Crystal; Space group; Functional; Frequency of the most intense IR-active phonon [cm-1]; Integrated molar absorption coefficient of the strongest IR band [km/mol]; Total infrared absorption intensity [km/mol]; Highest polar LO phonon frequency [cm-1]
AgCu2F6; No. 14; r2SCAN and HSE06; 477; 631; 2050; 598
ScInMo2O8; P-3m1; r2SCAN+U; 784; 7552; 12605; 969
C6H4CuN6O4; No. 12; r2SCAN+rVV10 and HSE06; 1301; 1006; 5712; 3276
Nb2Si2O8(SO4); Cc; r2SCAN; 886; 3147; 25390; 1268